Within PBEsol, monoclinic BiSc6Se3 in P2_1/m is found to have a θD from elastic constants of 285.7 K. monoclinic Sn5MnV2Si in C2 was studied in PET-OMat-S (machine-learned potential) (remark: doubtful: it relaxed to a cell whose proportions differ from the given one's by over 8%), where its θD from elastic constants equals 198.6 K. Within PBEsol, CuNiZn2Si in P2/m is found to have a θD from elastic constants of 446.4 K. BaCaZn in I4mm was studied in LDA, where its θD from elastic constants equals 200.5 K. orthorhombic Mo6Nb5Ta in Immm was studied in PBEsol, where its θD from elastic constants equals 384.6 K. monoclinic InPdPt in C2/m was studied in PBEsol, where its θD from elastic constants equals 265.4 K. orthorhombic LaSrNSe in Pca2_1 was studied in PET-OMat-S (machine-learned potential), where its θD from elastic constants equals 232.8 K. cubic Pd8Gd3LaCd4 in Pm-3m was studied in MACE-MPA-0 (machine-learned potential), where its θD from elastic constants equals 165.3 K. trigonal PtPd3Co8Ni4 in P3m1 was studied in PET-OMat-S (machine-learned potential), where its θD from elastic constants equals 411.9 K. Within MACE-MPA-0 (machine-learned potential), BiSnO2Br in Fmm2 is found to have a θD from elastic constants of 207.2 K. Within PET-OMat-S (machine-learned potential), orthorhombic Cu5Al3Pt4Ta2Ti2 in Fmm2 is found to have a θD from elastic constants of 279.1 K. triclinic SnAu3Cu2 in P1 was studied in PET-OMAD-S (machine-learned potential), where its θD from elastic constants equals 150.8 K. Within r²SCAN, monoclinic PtZr2GeSi in C2/m is found to have a θD from elastic constants of 369.1 K. Within SevenNet-l3i5 (machine-learned potential), monoclinic GaAlPtAg3 in Pm is found to have a θD from elastic constants of 169.4 K. orthorhombic Bi2CdSr2 in Cmc2_1 was studied in MACE-MPA-0 (machine-learned potential), where its θD from elastic constants equals 139.7 K. Within GFN1-xTB (tight binding), monoclinic MoVTi3C5 in Cm is found to have a θD from elastic constants of 727.6 K. Within PBEsol, orthorhombic Ga5NiPdSr in Imm2 is found to have a θD from elastic constants of 312.1 K. Within r²SCAN, Cs4TeHI in I4mm is found to have a θD from elastic constants of 103.3 K. Within HSE06, monoclinic Mg3CaC6 in Pm is found to have a θD from elastic constants of 540.0 K. cubic CoCr2Ge in F-43m was studied in PBEsol (remark: doubtful), where its θD from elastic constants equals 419.5 K. Within PBEsol, La6PS5 in C2/m is found to have a θD from elastic constants of 319.3 K. monoclinic AuCoHf2 in P2_1/m was studied in PBEsol, where its θD from elastic constants equals 227.2 K. Within r²SCAN, monoclinic Al2LaCaSi2 in C2/m is found to have a θD from elastic constants of 435.8 K. monoclinic KCsO in C2/m was studied in PBEsol, where its θD from elastic constants equals 106.6 K.